First-principles data

With hybrid DFT (HSE06), we obtain for a vacancy–Hf defect pair ($\mathrm{V_{La}}$–$\mathrm{Hf_{Al}}$) in rhombohedral LaAlO$_3$ a net spin magnetic moment m$_s$ at defect charge -1 of 1 μB and a net spin magnetic moment m$_s$ at defect charge -2 of 0 μB.
With r²SCAN with HSE06 band edges, we obtain for N on O's site in YScO2(O2) in Cm (site 2a at 0.78 0 0.66) a ZPL (e⁻ capture at q = 0) of 2.96 eV, a lattice relaxation energy for electron capture by the 0 charge state of 1.09 eV, an average vibrational quantum for electron capture by a centre of charge 0 of 79 meV, a HR factor S, lower limit (e⁻ capture, charge state 0) of 13.9, a classical electron capture barrier ΔE$_b$ (initial charge 0) of 0.79 eV and a photoluminescence peak energy for radiative recombination of a conduction-band electron with the defect in charge state 0 of 1.86 eV.
With DFT (r2SCAN), we obtain for the CaLaTi$_2$O$_6$ (010) surface in Pmn2$_1$ (terminated by 2 O, with La beneath) an O surface-atom displacement along the outward normal, referenced to the slab center of -0.24 angstrom.
With r²SCAN with HSE06 band edges, we obtain for a vacancy on the Bi sublattice ($\mathrm{V_{Bi}}$) in AgBiSCl$_2$ in Cmcm an unpaired electron count at charge -2 of 1 and an unpaired electron count at charge -3 of 0.00.
Calculations on Ta vacancy in Ca4Ta2O9 in P21/c (site 4e at 0.17 0.51 0.34) with r²SCAN with HSE06 band edges yield a (3+/2+) CTL above the VBM of 0.72 eV, a (3+/2+) CTL below the CBM of 4.86 eV, a (0/1−) CTL above the VBM of 1.59 eV, a (0/1−) CTL below the CBM of 3.98 eV, a (1−/3−) CTL above the VBM of 2.52 eV and a (1−/3−) CTL below the CBM of 3.06 eV.
Calculations on the (102) surface of MgCd2ZnTe4 in I-4 (ending in MgCd2ZnTe3 over Te, from the bulk band edges) with r²SCAN+rVV10 yield an E$_{vac}$ − E$_{CBM}$ of 3.92 eV.
With DFT (r2SCAN), we obtain for the Ag$_2$S (010) surface in Cmcm (S-terminated, with Ag beneath) a S surface-atom displacement along the outward normal, referenced to the slab center of 0.05 angstrom.
With r²SCAN with HSE06 band edges, we obtain for a Si-on-O substitution ($\mathrm{Si_{O}}$) in ZnO (remark: further charges may be stable) a (1+/0) CTL below the CBM of 0.03 eV.
Calculations on LaHBrCl in R3m with r²SCAN+rVV10 yield an E$_{exf}$ of 12.1 meV/Å², an energy cost per atom of exfoliating a layer of 43 meV atom⁻¹, a vacuum potential jump across the isolated layer of 0.09 eV and a vertical distance between the top and bottom atoms of a layer of 3.73 angstrom.
Calculations on a disordered solid solution of Sr$_{0.892}$Ca$_{0.108}$O in Fm$\bar{3}$m with DFT (r2SCAN) yield a mean first-shell distance R for Ca–O pairs of 2.49 angstrom and a mean first-shell distance R for Sr–O pairs of 2.57 angstrom.
With DFT (r2SCAN), we obtain for a disordered solid solution of In$_{0.5}$Mn$_{0.5}$Pd$_3$ in I4/mmm a formation energy per atom of -0.42 eV/atom.
Calculations on the (110) surface of Fe2GeO4 in I41/a (ending in Ge over Fe2O4 and, on the other side, ending in Fe2O4 over Ge) with r²SCAN+U yield an average surface formation energy of 1.21 J m⁻², an energy of occupied surface states above the valence band maximum of 0.44 eV, a bulk CBM minus lowest unoccupied surface-state energy of 0.61 eV and an average tensile surface stress (τ$_{11}$ + τ$_{22}$)/2 of 1.8 N/m.
Calculations on ordered ZnTe$_{0.5}$Se$_{0.5}$ in I$\bar{4}$2d with r²SCAN+rVV10 yield a d$_{NN}$(Zn–Se) of 2.46 angstrom and a d$_{NN}$(Zn–Te) of 2.62 angstrom.
With hybrid DFT (HSE06), we obtain for the PdS$_2$O$_7$ (100) surface in P2$_1$/c (Pd-terminated, with half a layer of O and O beneath, from the bulk band edges) an IP of 8.87 eV.
With r²SCAN with HSE06 band edges, we obtain for an O-on-N substitution ($\mathrm{O_{N}}$) in ordered Ga$_{0.5}$Al$_{0.5}$N in P3m1 (1b site at fractional coordinates 1/3, 2/3, 0.87, optimal growth conditions for forming this defect) (remark: further charges may be stable) a formation energy (E$_F$ = E$_g$/2) of 0.43 eV.
With DFT (r2SCAN), we obtain for the (10-10) surface of silver subfluoride (Ag2F) in P-3m1 (ending in Ag over F) an azimuthally averaged tensile surface stress of 0.4 N/m.
With DFT (r2SCAN), we obtain for a vacancy–Ga defect pair ($\mathrm{V_{O}}$–$\mathrm{Ga_{Sn}}$) in cassiterite (SnO$_2$) an E$_b$ for ($\mathrm{Ga_{Sn}}$–$\mathrm{V_{O}}$)$^{1+}$ formed from $\mathrm{Ga_{Sn}}^{1-}$ + $\mathrm{V_{O}}^{2+}$ (energy cost of separating the pair) of 1.48 eV.
With DFT (r2SCAN), we obtain for the VNiSi (001) surface in Pnma (V-terminated, with Si beneath) a site-projected magnetic moment of the outermost V atoms of 2.00 μB.
Calculations on a (100)-oriented Ba3Er2Cu2PtO10 surface in C2/m (ErO2 termination above O, from the bulk band edges) with DFT (r2SCAN) (remark: 4f levels left out) yield an IP of 3.52 eV.
Calculations on Y$_2$Cu(SO$_4$)$_2$(TeO$_3$)$_2$ in P$\bar{1}$ with DFT (r2SCAN) yield a magnetic moment per atom of 0.00 Bohr magnetons per atom.
Calculations on the (110) surface of Y12Ni6Pb in Im-3 (ending in half a plane of Pb over YNi) with DFT (r2SCAN) yield a vacuum work function of 3.50 eV.
Calculations on a neutral Lu vacancy in Lu3ScO6 in R-3 (Lu-rich) with DFT (r2SCAN) yield a ΔE$_f$ without atomic relaxation of 15.41 eV and a change in net magnetic moment of 1 μB.
With r²SCAN+rVV10, we obtain for the (010) surface of Ba2Cu2HfSe5 in C2/m (ending in Ba2Cu2HfSe5 over Ba2Cu2HfSe5) a Ba surface-atom displacement along the outward normal, referenced to the slab center of -0.01 angstrom, a Cu surface-atom displacement along the outward normal, referenced to the slab center of -0.49 angstrom and a Hf surface-atom displacement along the outward normal, referenced to the slab center of -0.73 angstrom.
Calculations on the SrCaZnSb$_2$ (010) surface in Cmc2$_1$ (Sr-terminated, with Sb beneath) with r²SCAN+rVV10 yield a Sr surface-atom displacement along the outward normal, referenced to the slab center of -0.23 angstrom.